gas-phase abstraction Co(tmeda)Cl2 + H → Co(tmeda)Cl + HCl, tmeda: tetramethylethylenediamine / ωB97X-D3(BJ) / Co-Cl distance (reacting bond in the first reactant) 2.21 Å / Co-Cl Mayer bond order (reacting bond in the first reactant) 0.85 / Hirshfeld charge on the Co in the first reactant 0.26 e
SiMeCl3 adsorbed on α-quartz SiO2(0001) with 9.7 geminal silanols per nm², molecular adsorption, coverage 0.70 nm⁻² / r2SCAN+rVV10 / shortest nonbonded distance from adsorbate Cl to surface Si 3.76 Å / largest change in Si-Cl bond length on adsorption 0.011 Å / largest change in Si-C bond length on adsorption -0.002 Å / largest change in C-H bond length on adsorption -0.001 Å
amorphous-phase InGaZnO4, O atom (bonded to 1 In, 1 Ga and 1 Zn; 3.46 Å from the defect) at interstitial H (charge +1; as a hydroxyl; nearest metals Ga at 2.4 Å, Ga at 2.5 Å, In at 2.5 Å, In at 2.6 Å and Zn at 3.3 Å) / HSE06 on r2SCAN geometries (remark: such values missed their lab check; a learned potential made the glass) / quadrupole coupling C_Q of ¹⁷O 6.16 MHz
a-HfO2 (6.7 OH/nm²), reaction OH* + SiMe3(NHSiMe3) → hmds* + H2O (SiMe3(NHSiMe3) = hexamethyldisilazane), 1.19 nm² supercell / r2SCAN+rVV10 (remark: not checked against measurements; one patch of a glass that a learned potential made) / reaction energy (from the separated reactants to the adsorbed products) -0.30 eV / reaction energy (from the separated reactants to the separated products) 0.77 eV / reaction energy (from the separated reactants to the separated products, with the surface annealed) 0.46 eV / desorption energy of the gaseous product 1.07 eV
HfZrO4 (Pc), vacancy of O next to a vacancy of O, an ordered alloy, in its lowest form at each charge / DFT-r2SCAN (remark: the pair may not be bound; not checked against measurements) / lowest principal value of the elastic dipole (positive if it expands the crystal) (charge +4, Fermi level at the valence band top) -5.6 eV / middle principal value of the elastic dipole (positive if it expands the crystal) (charge +4, Fermi level at the valence band top) -0.9 eV / highest principal value of the elastic dipole (positive if it expands the crystal) (charge +4, Fermi level at the valence band top) 6.0 eV
Ta3B2 (P4/mbm), crystal structure from r2SCAN / r2SCAN with spin–orbit coupling / ballistic conductance per area (across the (001) plane) 0.609 ×10¹⁵ S/m² / ballistic conductance per area (across the (100) plane) 0.436 ×10¹⁵ S/m² / ballistic conductance per area (across the (110) plane) 0.428 ×10¹⁵ S/m² / ballistic conductance per area (across the (101) plane) 0.557 ×10¹⁵ S/m² / ballistic conductance per area (across the (111) plane) 0.527 ×10¹⁵ S/m²
reaction 2 [AlCl3]2(g) + 1/2 [ScCl3]2(g) + 6 H2(g) → Al3Sc(s) + AlCl3(g) + 12 HCl(g) / ωB97M-V with measured sublimation enthalpies and rev-vdW-DF2's formation energy of the solid (remark: this method missed its lab check) / reaction enthalpy at 298 K 15.36 eV
Hf5Ir3 (P63/mcm), crystal structure from r2SCAN / PBEsol + Boltzmann transport with a constant mean free path (remark: the same calculation in r2SCAN missed its lab check; so anisotropic that a polycrystal's value can lie far from the mean) / ordinary weak-field Hall coefficient at 295 K (negative if electron-like) (field along a) 0.964 ×10⁻¹⁰ m³/C / ordinary weak-field Hall coefficient at 295 K (negative if electron-like) (field along c) -9.13 ×10⁻¹⁰ m³/C / ordinary weak-field Hall coefficient at 295 K (negative if electron-like) (averaged over directions) -2.40 ×10⁻¹⁰ m³/C
thermal ALD of NiAl on Al/Ni-terminated NiAl(110) from Ni(tmeda)Cl2, then AlCl3, then H2, doses: 10 Pa for 2 s then 100 Pa for 10 s then 100 Pa for 10 s, with 5 s purges, tmeda: tetramethylethylenediamine / a mean-field microkinetic model on rev-vdW-DF2 (worse than guessing on published processes) (remark: this model missed its lab check; the model has no sink for the precursor's carbon, so any that stays limits growth; no growth of NiAl; that may be false, as this functional puts deposition too far uphill; not yet steady) / net Al growth per cycle (100 °C) 0.00 atoms/nm² / net Ni growth per cycle (100 °C) 0.0090 atoms/nm²
Si(100)-(2×1), with one Cl on each dimer atom, then modified (Cl replaced by F: 6.8 per nm²), recoil ejection of SiF from the surface, kick along the outward normal to the group SiF as a whole, which has 3 Si-Si bonds to the surface and whose Si lies 1.51 Å below the highest atom, 1.18 nm² cell at 0 K, one trajectory after a recoil of 8.553 eV / r2SCAN molecular dynamics / kinetic energy of the SiF along the normal (at 8.97 fs) 7.56 eV / kinetic energy of the SiF along the normal (at 18.76 fs) 5.42 eV / kinetic energy of the SiF along the normal (at 30.52 fs) 3.48 eV / kinetic energy of the SiF along the normal (at 45.05 fs) 2.64 eV / kinetic energy of the SiF along the normal (at 60.56 fs) 2.15 eV / kinetic energy of the SiF along the normal (at 79.95 fs) 1.59 eV
breaking of the silicon-silicon bond in Si(OH)3-SiH3 (a molecular model of silicon) by the HF2⁻ ion in water, extra explicit waters: 4, etchant: 1 M, mechanism: associative / ωB97M-V/SMD//B3LYP-D4 (remark: this method missed its lab check) / Gibbs energy of the reactant complex relative to the separated reactants (25 °C) 8.2 kJ/mol / Gibbs energy of the first transition state relative to the separated reactants (Si-F forms, 25 °C) 40.4 kJ/mol / Gibbs energy of the intermediate relative to the separated reactants (adduct, 25 °C) 23.4 kJ/mol / Gibbs energy of the second transition state relative to the separated reactants (Si-Si breaks and 3 H transfers, 25 °C) 49.7 kJ/mol / Gibbs energy of the product complex relative to the separated reactants (25 °C) -114.1 kJ/mol
gas-phase protonolysis TS for GeH4 + HCOOH → GeH3OCHO + H2, on the singlet potential energy surface / ωB97X-D3(BJ) / Ge-H distance (breaking bond) 1.84 Å / Ge-H Mayer bond order (breaking bond) 0.40 / H-O distance (breaking bond) 1.34 Å / H-O Mayer bond order (breaking bond) 0.31 / Ge-O distance (forming bond) 2.06 Å / Ge-O Mayer bond order (forming bond) 0.52